DFT results

RbHCl2 in I4/mcm
functional: diffusion Monte Carlo on cohesion (with LDA's fixed nodes)
DMC atomization energy per atom: 2.90 eV/atom

SbTeBr in Pnma
functional: diffusion Monte Carlo on cohesion (with LDA's fixed nodes)
DMC atomization energy per atom: 2.512 eV/atom

boron subarsenide (B6As)
functional: diffusion Monte Carlo on cohesion (with LDA's fixed nodes)
DMC atomization energy per atom: 5.81 eV/atom

SrZrSi2O7 in P21/c
functional: diffusion Monte Carlo on cohesion (with LDA's fixed nodes)
DMC atomization energy per atom: 6.636 eV/atom

Al3O3N in R-3m
functional: diffusion Monte Carlo on cohesion (with LDA's fixed nodes)
DMC atomization energy per atom: 6.20 eV/atom

β-Si3N4
functional: diffusion Monte Carlo on cohesion (with LDA's fixed nodes)
DMC atomization energy per atom: 6.07 eV/atom
expt.: Si3N4 (hexagonal): cohesive energy 5.93 eV per atom (atomization energy from thermochemical data at 298 K)

TeSe2 in C2
functional: diffusion Monte Carlo on cohesion (with LDA's fixed nodes)
DMC atomization energy per atom: 2.41 eV/atom

AlNaK2P2 in Ibam
functional: diffusion Monte Carlo on cohesion (with LDA's fixed nodes)
DMC atomization energy per atom: 2.90 eV/atom

two-layer pseudowollastonite (CaSiO3)
functional: diffusion Monte Carlo on cohesion (with LDA's fixed nodes)
DMC atomization energy per atom: 6.29 eV/atom

cubic SrF2 in Fm-3m
functional: diffusion Monte Carlo on cohesion (with LDA's fixed nodes)
DMC atomization energy per atom: 5.41 eV/atom
expt.: cohesive energy 5.28 eV per atom (heats of formation)

BaCa2P2 in P-3m1
functional: diffusion Monte Carlo on cohesion (with LDA's fixed nodes)
DMC atomization energy per atom: 3.84 eV/atom

Cs3Sb2I9 in P63/mmc
functional: diffusion Monte Carlo on cohesion (with LDA's fixed nodes)
DMC atomization energy per atom: 2.38 eV/atom

MgCa2BaSi2O8 in P-3
functional: diffusion Monte Carlo on cohesion (with LDA's fixed nodes)
DMC atomization energy per atom: 6.042 eV/atom

BaCa2Sb2 in P-3m1
functional: diffusion Monte Carlo on cohesion (with LDA's fixed nodes)
DMC atomization energy per atom: 3.43 eV/atom

AlSbO4 in Cmmm
functional: diffusion Monte Carlo on cohesion (with LDA's fixed nodes)
DMC atomization energy per atom: 5.28 eV/atom

rock-salt BaO in Fm-3m
functional: diffusion Monte Carlo on cohesion (with LDA's fixed nodes)
DMC atomization energy per atom: 5.043 eV/atom
expt.: cohesive energy 5.12 eV per atom (atomization enthalpy at 298 K, from measured heats, thermochemical cycle)

SrCa(O2)2 in C2
functional: diffusion Monte Carlo on cohesion (with LDA's fixed nodes)
DMC atomization energy per atom: 4.49 eV/atom

BaSb2O6 in P-31m
functional: diffusion Monte Carlo on cohesion (with LDA's fixed nodes)
DMC atomization energy per atom: 4.79 eV/atom

MgAl2O4 spinel in Fd-3m
functional: diffusion Monte Carlo on cohesion (with LDA's fixed nodes)
DMC atomization energy per atom: 6.11 eV/atom
expt.: cohesive energy 6.101 eV per atom